{"formula": "ScZr₂Ag", "sg": "P4mm", "xc": "r²SCAN", "cell volume per atom [Å³/atom]": 22}